Simulation summary

At the PBEsol level, Cu2CN2 (#139) (ε_biax = -2.25% in the (100) plane) shows a unit-cell edge length c of 9.129 Å, a ρ_calc of 4.747 g/cm^3, a mean NN distance of 1.570 Å, a shortest N–X distance (X in the first shell) of 1.240 Å, a longest N–X distance (X = first-shell neighbor) of 1.240 Å and a strain component in the direction normal to (100) of 2.877 %.
According to r2SCAN, zinc blende Si0.5Ge0.5 (under 4 GPa) has an atomic volume of 20 Å3/atom.
According to r2SCAN, PbTiTe3 (#160) (remark: doubtful: it includes the strain energy of another functional's geometry) has a formation enthalpy of -0.6 eV atom⁻¹.
At the MACE-MPA-0 (machine-learned potential) level, BaSrIrO4 (#107) (remark: without LO-TO splitting) shows an ω_max(Γ) of 555 cm^-1.
According to PBE, Au has a unit-cell edge length a of 4.156 Å, a ρ_calc of 18.23 g/cm^3, a mean NN distance of 2.939 Å, a shortest Au–X distance (X in the first shell) of 2.939 Å and a longest Au–X distance (X = first-shell neighbor) of 2.939 Å. In experiments on it, a = 4.07 Å (face-centered cubic, 293 K, printed as angstrom, possibly old kX scale) and the density is 19.3 g/cm³ (fc cubic, 293 K).
According to PBE0@PBE, a two-dimensional structure of WSSe has a computed energy gap of 3.0 eV.
At the PBEsol level, In2Ga3NAs4 (#160) shows an atomic volume of 22 Å3/atom.
At the r2SCAN level, Sc6MgCdC2 (#225) (ε_biax = -1.5% in the (001) plane) shows a mean density of states in a window of roughly ±0.2 eV centred on E_F of 1.052 states/eV per atom.